Within PBEsol+DMFT, Ti3Te in Pm-3m is found to have a largest lasting moment of a d shell in the paramagnet of 0.312 μB, a largest instantaneous moment of a d shell of 1.675 μB and a mass enhancement of the quasiparticles of 1.345.
Within PBEsol+DMFT, PdF4 in Fdd2 is found to have a largest lasting moment of a d shell in the paramagnet of 0.036 μB and a largest instantaneous moment of a d shell of 1.039 μB.
Within PBEsol+DMFT, BiInTi6 in Pm-3 is found to have a largest lasting moment of a d shell in the paramagnet of 0.354 μB, a largest instantaneous moment of a d shell of 1.706 μB and a mass enhancement of the quasiparticles of 1.385.
KRhS2 in P-3m1 was studied in PBEsol+DMFT, where its largest lasting moment of a d shell in the paramagnet equals 0.000 μB and its largest instantaneous moment of a d shell equals 1.160 μB.
Zn3Rh2Y in P6/mmm was studied in PBEsol+DMFT, where its largest lasting moment of a d shell in the paramagnet equals 0.044 μB, its largest instantaneous moment of a d shell equals 1.065 μB and its mass enhancement of the quasiparticles equals 1.055.
Within PBEsol+DMFT, TiCdCu2S2Se2 in Fmm2 is found to have a largest lasting moment of a d shell in the paramagnet of 0.000 μB and a largest instantaneous moment of a d shell of 1.486 μB.
Within PBEsol+DMFT, PtNbSi2 in P4/nmm (constrained to the NbNiSi2 lattice) is found to have a largest lasting moment of a d shell in the paramagnet of 0.089 μB, a largest instantaneous moment of a d shell of 1.702 μB and a mass enhancement of the quasiparticles of 1.060.
Within PBEsol+DMFT, TaV2N3 in R32 (on the lattice of TaW2N3) is found to have a largest lasting moment of a d shell in the paramagnet of 0.093 μB, a largest instantaneous moment of a d shell of 1.695 μB and a mass enhancement of the quasiparticles of 1.248.
Within PBEsol+DMFT, NiTe in R3m is found to have a largest lasting moment of a d shell in the paramagnet of 0.076 μB, a largest instantaneous moment of a d shell of 0.989 μB and a mass enhancement of the quasiparticles of 1.293.
GaCo2Y2 in Immm was studied in PBEsol+DMFT, where its largest lasting moment of a d shell in the paramagnet equals 0.234 μB, its largest instantaneous moment of a d shell equals 1.455 μB and its mass enhancement of the quasiparticles equals 1.342.
Within PBEsol+DMFT, Ga3Rh3W2VTi3 in Imm2 (remark: not the ground state) is found to have a largest lasting moment of a d shell in the paramagnet of 2.847 μB and a largest instantaneous moment of a d shell of 3.143 μB.
Within PBEsol+DMFT, InVZrC in P-3m1 is found to have a largest lasting moment of a d shell in the paramagnet of 0.197 μB, a largest instantaneous moment of a d shell of 1.830 μB and a mass enhancement of the quasiparticles of 1.167.